DFT results

| Compound | Symmetry | Case | Method | Remark | Result |
|---|---|---|---|---|---|
| hexagonal La2O3 | No. 164 | F dopant on an O site adjacent to a N dopant on an O site (F_O–N_O), charge -2, at a 6-fold site of O and a 4-fold site of O, C1 symmetry, atom: the defect's N, with 4 La as neighbours | r2SCAN | - | largest principal self-force constant with all other atoms frozen 14.4 eV/Å²; on-site IFC (intermediate axis, other atoms fixed) 9.09 eV/Å²; self-force constant along the softest principal axis with the rest of the lattice frozen 6.64 eV/Å² |
| Mo | No. 229 | Ru-Cl complex formed by replacing two Mo atoms with one Ru and one Cl, 108-site cell, d = 3.04 Å (sites 2.73 Å apart), no host neighbours in common | PBEsol on rescaled r2SCAN geometries | the same calculation in r2SCAN missed its lab check on indium's pairs in Cu and Ag | E_bind (> 0 attractive, < 0 repulsive) 0.315 eV |
| second intermediate in the aqueous cleavage of the Ge-Ge bond of Ge(OGeH3)2(GeH3)-GeH3 (a cluster model of germanium under its native oxide) by F⁻ | - | 3 further explicit waters, etchant at 1 mol/L, direct path with no adduct; at this point: with the bond broken and a new group on the center | ωB97M-V/SMD//B3LYP-D4 | - | intrinsic atomic orbital (IAO) charge on the Ge center 1.34 e; IAO charge on the leaving Ge -0.41 e; new-bond Ge–F Wiberg index 0.47 |
| decomposition of adsorbed cyclo[CH2CH2CHCHCH] to adsorbed cyclopentadiene and adsorbed H on Rh(100) | - | - | harmonic transition-state theory on r2SCAN+rVV10//rev-vdW-DF2 | the same calculation in rev-vdW-DF2 missed its lab check on barriers | lg(k_fwd/s⁻¹) at 200 °C 12.0; lg(k_fwd/s⁻¹) at 300 °C 12.1; lg(k_fwd/s⁻¹) at 400 °C 12.2; log10 of the reverse reaction rate per site in s⁻¹ at unit coverages and 300 °C 5.7 |
| Ti_Co at the Si-terminated CoSi2(111)/N-terminated WC-type TaN(0001) coincidence interface | - | substituting for Co 0.5 Å from the interface plane, one solute atom per 0.86 nm², matched at 7:12 surface cells, rotated by 10.9°, TaN strained by -2.2% and -2.2% | r2SCAN | not checked against measurements; an idealized interface, with no sites tried inside the TaN; a lower structure may exist; the clean interface may be only metastable | segregation energy from its most stable form, off the lattice sites beside an empty Co site, in bulk CoSi2 (negative if bound) -2.91 eV |
| adsorbed Zn monomer on clean HfO2(-111) (monoclinic phase) | - | - | transition-state theory on rev-vdW-DF2 with r2SCAN+rVV10's prefactor | the same calculation in r2SCAN+rVV10 missed its lab check on barriers; the search for paths was incomplete | single-path hopping rate in the second most favorable direction at 25 °C 1.4e+11 s⁻¹; single-path hopping rate in the second most favorable direction at 100 °C 4e+11 s⁻¹ |
| wurtzite AlN | P63mc | B on Al's site next to O on N's site, charge 0, spin 1/2, about Cs symmetry, nucleus: Al with 4 N at 1.88 to 1.94 Å, 3.25 Å from the atom with the most spin | PBEsol on HSE06 geometries | - | ²⁷Al nuclear quadrupole coupling constant (NQCC) -2.46 MHz; Voronoi spin population of the atom 0.023 electrons |
| monolayer of WSe2 | - | one impact of a neutral 25 eV Ar atom, incident along the normal, on a line that passes 0.51 Å from Se at the top and 1.48 Å from W 1.7 Å below the top, slab at 0 K, at the moment of the greatest force on the projectile | r2SCAN molecular dynamics | one trajectory, not a mean | force F exerted on the projectile 43.3 eV/Å; d(projectile–nearest Se) 1.60 angstrom; projectile position along the inward surface normal, with the highest host atom as zero -1.30 angstrom; kinetic energy of the projectile 4.55 eV |
| aqueous cleavage of the B-O bond of [B(OH)F2-OSiH3]⁻ (a cluster model of borosilicate glass) by HF with H3O⁺ | - | 3 more H2O in the explicit shell, preassociated etchant at 1 mol/L, dissociative (bond breaks first) | r2SCAN-D4/SMD//B3LYP-D4 | this method missed its lab check | G(reactant complex) − G(separated reactants) at 25 °C -13.9 kJ/mol; relative Gibbs energy of the post-reaction complex (25 °C, separated reactants as zero) -25.6 kJ/mol |
| gallium zinc oxide (amorphous, 1 Ga per 2 Zn) | - | O atom (bonded to 3 Zn at 1.86 to 1.91 Å), pristine, quenched model 6 | LAK on r2SCAN geometries | such values missed their lab check; a learned potential made the glass | oxygen-17 quadrupolar coupling C_Q 3.69 MHz |
| first transition state in the aqueous cleavage of the Si-Si bond of SiF3-SiH2CH3 (a cluster model of carbon-doped silicon) by water | - | 3 further explicit waters, in pure water, associative path; at this point: Si-O forms | B3LYP-D4/C-PCM | - | Si(central)–Si(leaving) bond length 2.335 angstrom; imaginary-mode frequency ν_i (magnitude) 123 cm-1; Si···O distance for the bond being formed 2.244 angstrom; bond angle between the attacking and departing groups 81 ° |
| Y,H-codoped polar orthorhombic HfO2 (Pca2₁) with Y on 3.12% of cation sites and H on 1.56% of anion sites | - | fully relaxed, single Hf31YO63H SQS | r2SCAN | not checked against measurements | isotropic aggregate bulk modulus, (K_V + K_R)/2 219 GPa; Hill shear modulus, G_H 115 GPa |
| aqueous conversion of [Co(C2O4)2(H2O)2]⁻ (octahedral, singlet, ligand bound by 4 carboxyl O) to [Co(C2O4)2(H2O)2]⁻ (octahedral, quintet, ligand bound by 4 carboxyl O) | - | ligand, in any protonation state: oxalate | LC-ωPBE-D3(BJ)/SMD//B3LYP-D4 with no outer waters | not checked against measurements | standard ΔG at 25 °C 62.1 kJ/mol |
| the reaction CH3NH* → CH3* + NH* on Al-terminated D023-ZrAl3(110) | - | - | RPBE//rev-vdW-DF2 | not checked against measurements | reaction energy for separately adsorbed reactants and products -0.12 eV |
| Ce-substituted wurtzite ZnO (cation-site fraction 2.08%) with compensating cation vacancies (cation-site fraction 2.08%) | - | zero external stress, single Zn46CeO48 SQS cell, concerted ferroelectric switching via layered hexagonal geometry | r2SCAN+rVV10 | - | average relative displacement of anions and cations on polarization reversal 1.293 angstrom; average effective charge carried by an anion during switching -2.00 e |
| Ge in place of one Ni atom 3.3 Å below the Ni/Si-terminated NiSi(010) surface | - | axes b < a < c | RPBE on rescaled rev-vdW-DF2 geometries | the same calculation in rev-vdW-DF2 missed its lab check on pure metals | substitution energy of Ge for Ni relative to solid Ge and ferromagnetic bulk Ni 2.96 eV; impurity segregation energy, E(this site) − E(same site type 5.0 Å deep) -0.10 eV |